DFT results

Within HSE06 hybrid DFT, AuInSn intermetallic (P2/m) is found to have a formation energy from the elements of -0.05 eV atom⁻¹.
Within OFR2, the lithium germanide Li2Ge (Cmcm) is found to have a formation energy from the elements of -0.31 eV atom⁻¹.
In2GaAsSb2 (P-4m2) was studied in AM05, where its formation energy from the elements equals -0.13 eV atom⁻¹.
When AgReO4 (I41/a) is measured, the formation enthalpy is -736.38 kJ/mol. Within AM05, the silver rhenium oxide AgReO4 (I-4) (remark: doubtful: it includes the strain energy of another functional's geometry) is found to have a formation energy from the elements of -1.21 eV atom⁻¹.
Within r2SCAN+D3(BJ), the scandium thallium telluride ScTlTe3 (Cmc21) is found to have a formation energy from the elements of -0.75 eV atom⁻¹.
In the lab, GaP (F-43m) shows a formation enthalpy of -101 kJ/mol. Within HSE06 hybrid DFT, zinc-blende GaP (F-43m) (remark: doubtful: it includes the strain energy of another functional's geometry) is found to have a formation energy from the elements of -0.51 eV atom⁻¹.
Within r2SCAN+SOC, BaSrCd2Zn2 intermetallic (P-3m1) is found to have a formation energy from the elements of -0.28 eV atom⁻¹.
Cs2HgGeSe4 (I-42m) was studied in DFT (PBEsol), where its formation energy from the elements equals -0.70 eV atom⁻¹.